- copper selenide (CuSe) in Pmmn, no. 59, atomically thin sheet, 3 ML: DFT (LDA) DOS near EF (about ±0.2 eV) 0.422 states/eV per atom
- TaSiAs in P4/nmm, no. 129, (100) surface, d_slab = 5.2 Å: DFT-r2SCAN DOS near EF (about ±0.2 eV) 0.769 states/eV per atom
- intermetallic LaAu2, slab cut parallel to the (110) plane, ≈8 Å thick, Au → Zn substitution at the outermost Au sites: DFT-PBEsol DOS near EF (about ±0.2 eV) 0.760 states/eV per atom
- niobium molybdenum nitride (NbMoN2) in P-6m2, no. 187, (11-20) surface, d_slab = 8.8 Å: PBE+D2 DOS near EF (about ±0.2 eV) 0.395 states/eV per atom
- rock-salt TiN in Fm-3m, no. 225, (110) surface, d_slab = 7.4 Å: DFT (LDA) DOS near EF (about ±0.2 eV) 0.510 states/eV per atom
- intermetallic RuFe2Ni3 in P4/mmm, no. 123: DFT-PBEsol DOS near EF (about ±0.2 eV) 0.937 states/eV per atom, spin polarisation near the Fermi level -17.35 %, largest single-site spin moment (m_max) 2.648 μ_B
- L12 FeNi3: DFT-PBE DOS near EF (about ±0.2 eV) 0.727 states/eV per atom, mean carrier speed at the Fermi energy 3.348 10⁵ m/s, spin polarisation near the Fermi level -59.65 %, largest single-site spin moment (m_max) 2.939 μ_B [measured: ordered moment = 2.97 μB (Cu3Au type, for Fe, ordered, neutron diffraction)]
- tungsten vanadium oxide (WVO4) in Cmmm, no. 65, (010) surface, d_slab = 3.4 Å: DFT-PBE DOS near EF (about ±0.2 eV) 0.707 states/eV per atom, spin polarisation near the Fermi level 64.35 %, largest single-site spin moment (m_max) 1.634 μ_B